DFT results

Li2SnGeTe4 in Cm; DFT-LDA; cell volume per atom: 27.8 Å³/atom
Ga1 In1 O3 in P6₁, uniaxial strain ∥ [0001]: -1%; r2SCAN meta-GGA; average electron effective mass: 0.33 mₑ
Ca1 Ge1 Te2 in Imma; PET-OMAD-S (machine-learned potential); polycrystalline transverse sound velocity: 2.261 km/s; Debye temperature ΘD from the average sound velocity: 243.9 K
O6 Si2 Sn1 in C222; rigid-ion Morse (force field); cell volume per atom: 16.8 Å³/atom
CaCuOS in P63mc; GGA-PBEsol; theoretical density: 3.908 g/cc; average nearest-neighbor distance ⟨dNN⟩: 2.078 angstrom; lattice parameter along the a axis: 3.693 angstrom; lattice parameter c: 10.91 angstrom; first-shell ⟨d⟩ at the Cu site: 1.918 angstrom
B-Ta₂O₅, (100) biaxial strain, ε = +2%; DFT-LDA; average electron effective mass: 1.23 mₑ
RbBrF2 in R-3m, on the lattice of CsBrF2; RS-DDH; calculated Eg (direct): 7.710 eV
FeRhAg in P4/nmm; MACE-MPA-0 (machine-learned potential) (remark: not the ground state); cell volume per atom: 14.9 Å³/atom
Al1 C2 Te1 Ti4 in P6̄m2, at the lattice parameters of Ti₄AlC₂Se; r2SCAN meta-GGA; density of electronic states g(E) within roughly 0.2 eV on either side of the Fermi level: 0.277 states/eV per atom
Co1 Fe1 Sc4 in P4/mmm; r2SCAN meta-GGA; R at 589 nm: 48.57 %; index of refraction at 589 nm: 3.447; imaginary part of the refractive index at 589 nm: 2.652; index of refraction at 193 nm: 0.902; imaginary part of the refractive index at 193 nm: 1.909
Hf1 Mo3 N2 in P4mm; HSE06 hybrid DFT; density of electronic states g(E) within roughly 0.2 eV on either side of the Fermi level: 0.345 states/eV per atom; isotropic shear modulus μ (Hill approximation): 160.4 GPa; Young's modulus (Voigt–Reuss–Hill average): 408.8 GPa; C11: 535.3 GPa; C12: 218.4 GPa; C13: 170.1 GPa
1T-Li₂NiO₂, collinear up-up-down state; r2SCAN meta-GGA; largest on-site spin moment: 1.615 μB; energy measured from the state obtained with initially parallel spins: 22.01 meV per Ni atom